Calculated properties

Calculations on interstitial Li in α-Ga2O3 (space group R-3c) with DD-RSH-CAM yield a nearest-neighbor Li-O distance (charge state +1) of 1.99 Å.
Calculations on a freestanding (100)-oriented ZrO₂ thin film 6 cation layers thick, cut from the ferroelectric orthorhombic Pca2_1 phase (polar c axis, +1.5% in-plane biaxial strain, unpassivated) with one-shot HSE06 on r2SCAN+rVV10 orbitals and geometries (remark: not checked against measurements) yield an energy of the bulk counterpart under the same strain above the strain-free bulk P21/c phase of 86.4 meV per cation.
With rev-vdW-DF2//r2SCAN+rVV10, we obtain for the reaction Hf(MeCp)2Me(OMe) → Hf(MeCp)2(OMe)* + Me* (Hf(MeCp)2Me(OMe) = methoxo(methyl)bis(methylcyclopentadienyl)hafnium) at a full inhibitor layer of ethanol (bound by EtOH → C2H5O* + ½ H2; 5.7 per nm²) on bare Ru(0001) (1.57 nm² cell) (remark: not checked against measurements; a product has no bond to the surface, and might desorb; the inhibitors move aside, over an unknown barrier) a reaction energy from the separated reactants to the adsorbed products of 0.69 eV.
Calculations on the elementary step AlCl* → Al* + Cl* on the Al-terminated (100) surface of RuAl with harmonic transition-state theory on RPBE//rev-vdW-DF2 yield a log10 k_fwd (s⁻¹) at 200 °C of 10.2, a log10 k_fwd (s⁻¹) at 300 °C of 10.6, a log10 k_fwd (s⁻¹) at 400 °C of 10.9, a log10(k_rev/s⁻¹) at 300 °C, per site at unit coverages of 8.5 and a log10 of the reactive sticking coefficient at 300 °C of 0.0.
Calculations on a Ga atom (bonded to 4 O; 2.84 Å from the defect) at an O vacancy (charge 0; the missing O was bonded to 1 In and 2 Zn; nearest metals Zn at 1.9 Å, In at 1.9 Å, Zn at 2.3 Å, Ga at 2.8 Å and Ga at 3.0 Å) in glassy InGaZnO₄ with HSE06 on r2SCAN geometries (remark: such values missed their lab check; a learned potential made the glass) yield a NQCC C_Q for Ga-71 of 17.6 MHz.
Calculations on isolated ruthenium atom on a free-standing hexagonal BN monolayer with a single boron vacancy with r2SCAN+rVV10 (remark: not checked against measurements; leaving the opening costs more) yield an out-of-plane migration barrier through the layer from the landing site of 2.02 eV.
With PBEsol on r2SCAN geometries, we obtain for glide on (111) with slip vector 1/2[11̄0] in GaP (space group F4̄3m) (shuffle-set slip, in-plane biaxial strain of +2% (positive = tensile)) (remark: not checked against measurements) an unstable SFE with both in-plane and out-of-plane relaxation of 1305 mJ/m².
With hybrid DFT (HSE06), we obtain for the (B_Ga–v_Ga) defect complex in GaN (charge -2, spin 1/2, about C1 symmetry, nucleus: Ga with 4 N at 1.93 to 1.99 Å, 1.99 Å from the atom with the most spin) a ⁶⁹Ga quadrupole coupling constant of 17.5 MHz, an EFG asymmetry (Vxx − Vyy)/Vzz of 0.08, a local spin population from Voronoi analysis of -0.007 electrons, a l = 0 projected spin population in the atom's PAW sphere of -0.006 electrons, a l = 1 component of the spin population in the atom's PAW sphere of -0.012 electrons and a d-projected spin magnetization within the atom's PAW sphere of 0.007 electrons.
Calculations on an ordered monolayer of the sulfonic acid C12H26O3S (R-SO3H → RSO3* + ½ H2, R = dodecyl) on clean Co(0001) with rev-vdW-DF2 (remark: not checked against measurements; a small difference, which magnifies errors) yield a differential reaction energy per molecule from 3.17 to 3.81 molecules/nm² (negative = favorable) of -2.1 eV and a differential reaction energy per molecule from 3.81 to 4.76 molecules/nm² (negative = favorable) of -2.4 eV.
With DLPNO-CCSD(T)/CBS//B3LYP-D4 plus ωB97M-V/SMD solvation with no outer waters and a literature proton hydration energy, we obtain for the aqueous equilibrium C3H7NO3 ⇌ C3H6NO3⁻ + H⁺ (ligand, in any protonation state: L-serinate) (remark: the same calculation in ωB97M-V/SMD missed its lab check; the method's mean absolute error on like measurements is 3.2 log units) an acid ionization constant (pK_a) at 25 °C of 11.3.
With LAK + Boltzmann transport with a constant mean free path, we obtain for L12 ZrIr₃ (space group Pm3̄m) (at the r2SCAN equilibrium geometry) (remark: the same calculation in r2SCAN missed its lab check) a nH(295 K) from the magnitude of the mean Hall coefficient of 3.51 ×10²² cm⁻³ and a Hall mobility μH at 295 K per nanometer of mean free path of 2.03 cm² V⁻¹ s⁻¹.
Calculations on the band of the wag of SiH2 bonded to Cl and Si (one mode per cell) at the reacting site before the step SiH2Cl* → SiH* + HCl(g) (at two bonded surface atoms (Si-SiH2Cl and Si-H)) on H-terminated Si(110) (apart from the reaction site) (slab model with a cell area of 1.3 nm²) with DFT (PBEsol) yield a harmonic vibrational wavenumber ν̃ of 753 cm^-1.